PBEsol predicts that perovskite-phase CaTiO3 with Sr occupying 1 of the Ca sites and Hf occupying 1 of the Ti sites in 8 formula units (one quasi-random cell, stress-free, space group P1, pseudocubic axes a ≤ b ≤ c) (remark: not checked against measurements) has a lattice constant a of 3.831 Å, a lattice constant b of 3.846 Å, a lattice constant c of 3.849 Å and a volume per formula unit of 56.70 Å³. HSE06-D3(BJ)//r²SCAN+rVV10 gives the reaction O-Pd(acac)* + N2H4 → O-Pd(NHNH2)* + Hacac (co-reactant's ligand exchange; following O-H* + Pd(acac)2 → O-Pd(acac)* + Hacac; the grafted Pd is bonded to one O and one OH of the surface) on (101) face of α-cristobalite (SiO2) bearing 4.9 single silanols (≡Si–OH) per square nanometre (1.63 nm² cell) a calculated gap of the thin slab with its surface states (before the step) of 4.13 eV, a highest occupied level of the slab (before the step, relative to vacuum) of -6.67 eV, a lowest unoccupied level of the slab (before the step, relative to vacuum) of -2.54 eV and a calculated gap of the thin slab with its surface states (at the transition state) of 3.58 eV. r²SCAN on r²SCAN+rVV10 geometries gives the adsorbed product of the step N2H4 → NHNH2* + H* (N2H4 dissociates at a bond to H) on clean (10-10) surface of AlN (coverage 1.08 per nm²) (remark: the product may have lower forms) a shift of the vacuum level by the adsorbate (relative to the adsorbate-free surface) of -0.66 eV. r²SCAN on HSE06 geometries predicts that an Al atom occupying a Si lattice site next to an Al atom occupying a Si lattice site (Al_Si–Al_Si) in sinoite (Si2N2O) (charge +1, spin 3/2, about C1 symmetry, nucleus: Si with 1 O at 1.61 Å and 3 N at 1.70 to 1.77 Å, 3.51 Å from the atom with the most spin) has a net spin on the atom (in its Voronoi cell) of -0.005 electrons. ωB97X-D3(BJ) predicts that the transition state of the gas-phase protolysis SiHCl3 + CH3SH → SiCl3SCH3 + H2 (singlet path) has a magnitude of the imaginary frequency of 1388 cm-1, a Si-H distance (additional bond between the two reactants) of 1.95 Å, a Si-H Mayer bond order (additional bond between the two reactants) of 0.14 and a total Hirshfeld charge on the first reactant's atoms of -0.23 e. PBEsol ΔSCF on r²SCAN+rVV10 geometries predicts that an F atom (bonded to C; one of 2 alike) of intact adsorbed CF3 on clean (100) surface of TiN (coverage 0.86 per nm²) (remark: its lab check passed, but had no case like this; the hole is probably overscreened in this small cell) has a core-level F 1s binding energy (from the Fermi level, calibrated to one measured line) of 687.37 eV. RPBE gives P substituting for Mo at the coincidence interface of tetragonal MoSi2(110) with TiN(001) (one solute atom per 1.06 nm², matched at 6:12 surface cells, rotated by 1.7°, TiN strained by 2.7% and -3.8%) (remark: the same calculation in r2SCAN missed its lab check; an idealized interface, with no sites tried inside the TiN) a Rice-Wang change in the work of separation per solute atom (negative if embrittling) (solute on the MoSi2 fracture surface) of -1.81 eV. HSE06-D3(BJ)//r²SCAN+rVV10 gives the reaction Zr(acnac)* + 3 F* → Zr vacancy + ZrF3(acnac)(g) (acnac = 4-iminopent-2-en-2-olate) at a top Zr atom (originally bonded to 6 F; already out on the surface, 6.4 Å from its lattice site) on fluorinated monoclinic ZrO2(-111), with 18.0 F per nm² (in a rebuilt form of the surface, 1.33 nm² cell) (remark: not checked against measurements; includes a rearrangement of the surface; the surface has many rebuilt forms, and lower ones may exist; the surface is metastable, as it has a lower form) a desorption energy of the etch product of 3.30 eV. r2SCAN predicts that Al1 As1 (F-43m) (in biaxial tension in (110), equal strains in the plane, free along its normal) (remark: on a k-mesh that may miss the band edges) has a calculated band gap (at 0% biaxial strain) of 1.81 eV, a calculated band gap (at 0.8% biaxial strain) of 1.75 eV, a calculated band gap (at 2% biaxial strain) of 1.67 eV, a calculated band gap (at 4% biaxial strain) of 1.54 eV, a calculated band gap (at 6% biaxial strain) of 1.27 eV and a calculated band gap (at 8% biaxial strain) of 0.84 eV. HISS predicts that the oxygen vacancy with an added hydrogen atom near the interface of Al2O3 deposited on cation-terminated In0.5Ga0.5As(001) (0.1 Å into the In0.5Ga0.5As from interface 1, the upper cation-terminated (001) face of In0.5Ga0.5As against Al2O3) (remark: one site in one model; one charge is only metastable; the passivant doesn't stay bonded at the defect; includes a wider rearrangement of the stack; the same calculation in HSE06 missed its lab check) has a transition level above valence band of In0.5Ga0.5As (+3/+1) of -0.47 eV. r2SCAN gives an O atom (bonded to 3 Ga; 2.66 Å from the defect) (the lower in coupling of 2 such) at an O vacancy holding one H (charge -1; as H on metal; the missing O was bonded to 3 Ga; nearest metals Ga at 1.5 Å, Ga at 1.8 Å, Ga at 2.2 Å, Ga at 3.3 Å and Ga at 3.4 Å) in a-Ga2O3 (remark: such values missed their lab check; a learned potential made the glass; metals trap two of the electrons) a quadrupole coupling C_Q of ¹⁷O of 6.06 MHz and a field-gradient asymmetry η of 0.39. HSE06 gives Ge on Al's site next to Zn on Al's site in alpha-Al2O3 (R-3c) (charge +1, spin 1/2, about C1 symmetry, nucleus: O with 3 Al at 1.86 to 1.95 Å and 1 Zn at 1.92 Å, 3.93 Å from the atom with the most spin) a principal ¹⁷O hyperfine value (smallest in size) of 5.38 MHz, a principal ¹⁷O hyperfine value (middle in size) of 5.43 MHz, a principal ¹⁷O hyperfine value (largest in size) of -79.9 MHz and a core-polarization part of the isotropic ¹⁷O hyperfine coupling of 23.7 MHz. r²SCAN+rVV10 gives the reaction N-AlEt2* + NH3 + NH3 → N-AlEt(NH2)* + C2H6 + NH3 (co-reactant's ligand exchange; following N-H* + AlEt3 → N-AlEt2* + C2H6; the grafted Al is bonded to one N and two NH2 of the surface) on β-Si3N4(0001) with NH2 at 6.0 × 10¹⁴ cm⁻² and NH at 6.0 × 10¹⁴ cm⁻² (1.50 nm² cell) a lower bound on the transition state's imaginary frequency of 1057 cm-1. r²SCAN+rVV10 gives interstitial O near the interface of amorphous SiO2 on monolayer MoS2 (0.2 Å into the monolayer MoS2 from interface 1, bonded to 1 S at charge 0, bonded to 1 S at charge -2, Fermi level at the VBM of monolayer MoS2, against O2 molecules) (remark: one site in one model; not checked against measurements) a formation energy (charge 0) of -0.78 eV. BEEF-vdW on rev-vdW-DF2 geometries gives an ordered monolayer of the phosphonic acid C4H11O3P (R-PO(OH)2 → RPO3H* + H*, R = butyl, H* on a surface anion) on bare tetragonal SrTiO3(001), TiO2-ended (remark: this kind of calculation missed its lab check; at one density or more, a proton has passed between the heads, so the equation gives their average form) a packing density with the lowest energy per molecule (out of 2.2, 3.3 and 4.95) of 2.20 molecules/nm². harmonic transition-state theory on r²SCAN+rVV10//rev-vdW-DF2 gives the surface dissociation step CH3C(C)C(CH)CH3* + * → CH3C(C)C(C)CH3* + H* on Al/Ru-terminated RuAl(110) (remark: the same calculation in rev-vdW-DF2 missed its lab check on barriers; the slab's lower magnetic state isn't used) a log10 of the forward rate constant in s⁻¹ (200 °C) of 12.2, a log10 of the forward rate constant in s⁻¹ (300 °C) of 12.5, a log10 of the forward rate constant in s⁻¹ (400 °C) of 12.6 and a log10 of the backward rate constant in s⁻¹ (300 °C, per site at unit coverages) of 7.6. r²SCAN+rVV10 gives B1-phase GaN with Be occupying 8.33% and Si occupying 8.33% of cation sites (stress-free, one quasi-random Ga40Be4Si4N48 cell) a volume per cation site of 18.24 Å³. PBEsol predicts that a freestanding 0.49-nm-thick (110)-oriented thin film of Ni (Fm-3m) (4 atomic layers) (remark: this method missed its lab check on elements' work functions) has a work function of 4.56 eV. r²SCAN with semicore states gives an O atom (bonded to 4 In at 2.06 to 2.44 Å) in a-In2O3 (defect-free, quenched sample 6) (remark: such values missed their lab check; a learned potential made the glass) a quadrupole coupling C_Q of ¹⁷O of -2.33 MHz. HSE06 gives a W atom occupying an In lattice site next to F at an interstitial site (W_In–F_i) in Ga1 In1 O4 Zn1 (P2/m) (Ga and Zn ordered in rows, charge +1, spin 1/2, on the In site with 6 O at a mean 2.19 Å, about Cs symmetry, nucleus: In with 6 O at 2.14 to 2.24 Å, 3.31 Å from the atom with the most spin, mean of 2 alike) (remark: sensitive to the k-mesh; the isotropic part lacks core polarization) an isotropic ¹¹⁵In hyperfine coupling a of 515 MHz and an axial ¹¹⁵In hyperfine coupling b (A∥ = a + 2b) of 6.12 MHz. HSE06 predicts that a N atom occupying a Se lattice site next to a Se monovacancy (N_Se–V_Se) in 2H-WSe2 (P6_3/mmc) (2H polytype, at the measured lattice, charge 0, C1 but nearly C3v symmetry, local vibrational mode: the highest of 3, mainly a stretch of W-N) has a harmonic wavenumber of 707 cm-1. r2SCAN predicts that Au at an interstitial site (Au_i) in O4 Si1 Zr1 (I4_1/amd) (remark: the guest may have taken a host atom's site) has a Bader charge of the Au atom (defect charge -1) of -0.60 e. PBEsol at r²SCAN's lattice predicts that Si on Ga's site next to Te on P's site in zinc-blende GaP (F-43m) (charge 0, C3v symmetry) has a mean distance from Si to 3 P neighbours (for the defect's Si, 64-site cell, one k-point) of 2.311 Å. optB88-vdW//rev-vdW-DF2 gives the reaction NiCp(NO)* → Ni(cyclo[CCHCHCHCH])(NO)* + H* on Si-terminated NiSi2(111) precovered with 7.8 H per nm² (1.15 nm² cell) (remark: the same calculation in rev-vdW-DF2 missed its lab check on clean surfaces' barriers; the layer rearranges into a higher form than its reference, and a lower one may exist; the surface itself rearranges) an activation barrier from the adsorbed reactant of 1.56 eV. r2SCAN predicts that an O atom (bonded to 4 In; 3.72 Å from the defect) at interstitial H (charge -1; as a hydroxyl; nearest metals Ga at 2.4 Å, In at 2.6 Å, Ga at 2.8 Å, In at 3.0 Å and In at 3.1 Å) in indium gallium oxide (amorphous, 2 In per 1 Ga) (remark: such values missed their lab check; a learned potential made the glass; metals trap two of the electrons, and in HSE06 such forms are almost never as stable as charge +1) has a quadrupole coupling C_Q of ¹⁷O of -2.20 MHz and a field-gradient asymmetry η of 0.50. HSE06 predicts that H_i in a-In-Ga-Mg-O (In:Ga:Mg = 1:1:1) (mean over sites) (remark: a learned potential made the glass; not checked against measurements; the RPA puts such levels lower in energy) has a transition level below conduction band (+1/-1, counting only the hydride at -1) of -0.54 eV. CCSD(T)//ωB97X-D3(BJ) gives the gas-phase ion-pair formation e⁻ + C2F5CH=CH2 → CF3CFCHCH2⁺ + F⁻ + e⁻ (parent molecule: 3,3,4,4,4-pentafluoro-1-butene) (remark: not checked against measurements) a thermochemical threshold energy at 0 K of 9.64 eV. r²SCAN on r²SCAN+rVV10 geometries gives a surface P atom (bonded to 3 In, and to Al of the adsorbate; 0.1 Å below the adsorbate-free surface's top heavy atom; one of 2 alike) beside the adsorbed product of the step AlMe3 → AlMe2* + Me* on bare InP(110) (coverage 0.68 per nm²) (remark: the product may have lower forms) a Bader charge of P (ground state) of -1.18 e, a Bader charge of P (with the core hole, counting its charge) of -1.09 e and a range of the initial-state P 2p3/2 shifts over the like atoms (highest less lowest) of 0.25 eV. HISS gives a near-interface O vacancy in interface model 3 of SiO2 on Si(001) (2.0 Å into the amorphous SiO2 from interface 1, total charge +1, reaction: among the atoms of Si-H-Si, a step that breaks Si-H and forms Si-Si and O-H) (remark: one path at one site in one model; a more direct path may be much lower; not checked against measurements) a forward barrier of 3.00 eV. r²SCAN with semicore states gives an O atom (bonded to 3 Ga at 1.86 to 1.90 Å) (the lower in coupling of 2 such) in gallium zinc oxide (amorphous, 1 Ga per 1 Zn) (defect-free, quenched sample 3) (remark: such values missed their lab check; a learned potential made the glass) a quadrupole coupling C_Q of ¹⁷O of 5.91 MHz. HSE06 on r²SCAN geometries gives C-substituted InAlP2 (P-4m2, 12.5% of the In sublattice, dopant concentration 1.4×10²¹ cm⁻³) (ordered alloy, periodic array of neutral dopants, at the undoped r2SCAN lattice, site symmetry m, no spin-orbit coupling) (remark: not checked against measurements; another form is close in energy, and other methods may prefer it; other states lie between the host-like edges) a calculated change in the band gap on doping (between the host-like band edges) of -0.012 eV and a calculated gap between the doped cell's filled and empty bands (at the sampled k-points) of 0.989 eV. RPA@PBEsol//r²SCAN+rVV10 gives the reaction O(surface) + 2 HF(g) → 2 F(surface) + H2O(g) on initially clean rutile SnO2(110) with 2.3 O atoms per nm² each replaced by 2 F atoms (1.29 nm² cell) (remark: not checked against measurements; sensitive to the slab's thickness) a mean reaction energy (from zero up to this coverage) of -1.82 eV.